DFT results

Q: What does isotropic Eliashberg theory in r2SCAN give for GaMgZn in P6₃mc?
A: The isotropic Eliashberg Tc is 1.7 K.

Task: estimate the Eliashberg theory (on r2SCAN's linear response, with PBEsol's spin-orbit correction) result for As₂PdTe₂ in R-3m (spin-orbit: if heavy).
Answer: isotropic Eliashberg Tc 3.7 K, Tc (anisotropic Eliashberg, r2SCAN, any SOC correction included) 4.0 K, electron-phonon coupling parameter λel-ph 0.74, ω_log (r2SCAN, with any SOC correction) 11.1 meV, Sommerfeld coefficient γ (r2SCAN, SOC-corrected where applicable) 9.80 mJ/(mol K²) and r2SCAN London penetration depth λL in the clean limit, including any SOC correction 72 nm

Q: What does Eliashberg theory (on r2SCAN's linear response, with PBEsol's spin-orbit correction) give for C₅Nb₂TiW₂ in R-3m (spin-orbit: if heavy)?
A: The isotropic Eliashberg Tc is 7.5 K, the Tc (anisotropic Eliashberg, r2SCAN, any SOC correction included) is 9.2 K, the electron-phonon coupling parameter λel-ph is 0.70, the ω_log (r2SCAN, with any SOC correction) is 27.6 meV, the Sommerfeld coefficient γ (r2SCAN, SOC-corrected where applicable) is 10.76 mJ/(mol K²) and the r2SCAN London penetration depth λL in the clean limit, including any SOC correction is 85 nm.

Task: estimate the isotropic Eliashberg theory in r2SCAN result for LaRhSi in P2₁3 (spin-orbit: if heavy).
Answer: isotropic Eliashberg Tc 0.0 K
Experimentally, it has a superconducting temperature of 4.35 K (cubic).

Q: What does isotropic Eliashberg theory in r2SCAN give for Cu₂Li in Fd-3m (spin-orbit: if heavy)?
A: The isotropic Eliashberg Tc is 0.0 K.

Q: What does isotropic Eliashberg theory in r2SCAN give for AsMo₅Si₂ in Fmmm (spin-orbit: if heavy)?
A: The isotropic Eliashberg Tc is 13.4 K.

Q: What does isotropic Eliashberg theory in PBEsol give for TaMo2S6 in P63/mcm?
A: The isotropic Eliashberg Tc is 0.3 K.

Task: estimate the isotropic Eliashberg theory in r2SCAN result for Al₂BaGe₂ in I4/mmm.
Answer: isotropic Eliashberg Tc 0.0 K